SOGGA run on V3CuAg in Fmm2, No. 42 (remark: doubtful: it includes the strain energy of another functional's geometry) finished: formation energy referenced to the I4/mmm phases of V3Cu2 and V3Ag2 = 13.27 meV per atom